| crystal | symmetry | method | plasma frequency [eV] | rms Fermi velocity [×10⁵ m/s] | resistivity times mean free path [×10⁻¹⁶ Ω m²] | lowest plasma frequency [eV] | highest plasma frequency [eV] | resistivity times mean free path along best axis [×10⁻¹⁶ Ω m²] |
|---|---|---|---|---|---|---|---|---|
| Zr2BiP | R3m | DFT (r2SCAN) | 1.31 | 3.90 | 120 | 1.06 | 1.42 | 105 |